Q: What does PBE give for Rb$_{4}$Pd$_{3}$Ni$_{3}$S$_{8}$ (C2) ((001) in-plane biaxial strain of +1%)?
A: The calculated electronic band gap is 0.91 eV.